{"formula": "Rb2Sb2SSe3", "sg": "P1", "case": "K substituting for Rb (next to 1 S and 5 Se), 1 in 8", "xc": "TM", "remark": "doubtful: it includes the strain energy of another functional's geometry", "ΔE_sub [eV]": -0.01}
{"formula": "NbBa2Li3N4", "sg": "C2/c", "case": "neutral barium vacancy, 60-atom cell", "xc": "r²SCAN", "total spin magnetic moment of the cell [Bohr magnetons]": 2, "max. atomic spin moment m_s [Bohr magnetons]": 0.364}
{"formula": "Co3AgCu2", "sg": "Cm", "xc": "GGA-PBEsol", "density of electronic states g(E) within roughly 0.4 eV on either side of the Fermi level [states/eV per atom]": 0.964, "spin polarization near the Fermi level [%]": -65.34, "max. atomic spin moment m_s [Bohr magnetons]": 1.673}
{"formula": "Pt4Ag", "sg": "C2/m", "xc": "r²SCAN+rVV10", "remark": "doubtful: it includes the strain energy of another functional's geometry", "formation energy from the elements [eV/atom]": 0.01}
{"formula": "MoSeTe", "case": "phosphorus-on-tellurium substitution in a sheet, 1 in 12", "xc": "HSEsol", "remark": "doubtful", "ionisation energy [eV]": 5.46}
{"formula": "VZn2O4", "sg": "C2/m", "xc": "GGA-PBEsol", "formation energy from the elements [eV/atom]": -1.77}
{"formula": "Cu6PtNiCo2", "sg": "Pm", "xc": "N12", "V/N [Å3/atom]": 11.7}
{"formula": "stannite copper zinc tin sulfide", "case": "iron-on-zinc substitution, 1 in 4", "xc": "r²SCAN", "calculated largest energy gap near the Fermi level [eV]": 0.310, "calculated HOMO-LUMO gap [eV]": 0.310}
{"formula": "Ta7Se12", "sg": "C2/m", "case": "2D sheet, 1 layer", "xc": "rev-vdW-DF2", "WF [eV]": 5.43}
{"formula": "(110) Al4CuIr5 surface", "sg": "P4/mmm", "case": "6.3 Å film", "xc": "DFT-LDA", "density of electronic states g(E) within roughly 0.2 eV on either side of the Fermi level [states/eV per atom]": 0.794}
{"formula": "Fe12CoNiPt2", "sg": "I4/mmm", "xc": "PET-OMat-S (machine-learned potential)", "compression modulus [GPa]": 164}
{"formula": "Bi5Pd6AsSb2", "sg": "P1", "case": "close pair", "xc": "rev-vdW-DF2", "remark": "doubtful: it includes the strain energy of another functional's geometry", "E(pair) − E(isolated defects) [eV]": -0.287}
{"formula": "Ti3Nb2C5", "sg": "R-3m", "case": "neutral carbon vacancy (site 1 of 3), 40-atom cell", "xc": "r²SCAN", "mean outward relaxation of the nearest neighbours around the defect [Å]": 0.067, "largest displacement magnitude among host-lattice atoms [Å]": 0.077}
{"formula": "CsLiPbSe2", "sg": "C2/m", "xc": "HSE", "V/N [Å3/atom]": 35.6}
{"formula": "CdZnAg4Ge2Se6Te2", "sg": "Pm", "xc": "r²SCAN", "calculated energy gap [eV]": 0.00}
{"formula": "AuSb2S2", "sg": "P21/m", "case": "2D sheet, 1 layer", "xc": "rVV10", "energy of cleavage [J/m2]": 0.93}
{"formula": "(110) MoZrO4 surface", "sg": "I41/amd", "case": "8.8 Å film", "xc": "HISS", "max. atomic spin moment m_s [Bohr magnetons]": 1.464}
{"formula": "chalcopyrite MgSiP2", "sg": "I-42d", "case": "Ta substituting for Mg, 1 in 10", "xc": "r²SCAN", "length of lattice vector a [Å]": 5.675, "c-axis length [Å]": 10.31, "mean dopant-site bond length (CN = 4) [Å]": 2.440, "change in average atomic volume [%]": -0.068}
{"formula": "CdZnS2", "sg": "Pmn21", "case": "(110) surface, 10.2 Å film", "xc": "HSE", "ionisation energy [eV]": 6.57}
{"formula": "(100) In3Ag7 surface", "sg": "C2/m", "case": "21.9 Å film", "xc": "WC", "calculated energy gap [eV]": 0.00}
{"formula": "AlIn2BSb4", "sg": "Cm", "xc": "GGA-PBEsol", "remark": "without LO-TO splitting", "maximum zone-center phonon frequency (no LO-TO splitting) [cm-1]": 518}
{"formula": "Nb2TaN3", "sg": "P-3m1", "case": "neutral nitrogen vacancy (site 1 of 4), 48-atom cell, from the pure elements", "xc": "r²SCAN+SOC", "remark": "doubtful: it includes the strain energy of another functional's geometry", "defect formation energy [eV]": 3.26}
{"formula": "wurtzite-stannite MnCu2GeS4", "case": "neutral germanium vacancy, 32-atom cell", "xc": "PBEsol+DMFT", "maximum dynamically screened moment of a d shell in the paramagnetic state [Bohr magnetons]": 4.635, "largest instantaneous d-shell magnetic moment [Bohr magnetons]": 4.679}
{"formula": "Sc4ZnMgSe8", "sg": "F-43m", "xc": "mBJ", "calculated energy gap [eV]": 1.44}